Within DD-PBE0 on HSE06 geometries, the Ga-Mg pair (Ga_Si–Mg_Si) in 4H-SiC (4H polytype, charge 0, spin 3/2, on the hexagonal site of Si and the quasi-cubic site of Si, about Cs symmetry, nucleus: Si with 4 C at 1.85 to 1.88 Å, 5.02 Å from the atom with the most spin, mean of 2 alike) is found to have a Voronoi spin population of the atom of 0.003 electrons.